[rev-vdW-DF2] AlH(N(CH3)3) adsorbate on the Al/Ni-terminated (110) surface of NiAl: d_min(Al–Ni), adsorbate Al to surface Ni = 2.41 Å, nearest-neighbor distance from adsorbate Al to surface Al = 2.84 Å, Al–N bond length in the adsorbate = 2.11 Å, maximum C-N bond length within the adsorbate = 1.49 Å, Al–H bond length in the adsorbate = 1.62 Å